DD-RSH-CAM with spin-orbit coupling run on HgN₂Si (space group I4̄2d) finished: theoretical excess of the least direct gap over the band gap by DD-RSH-CAM = 0.74 eV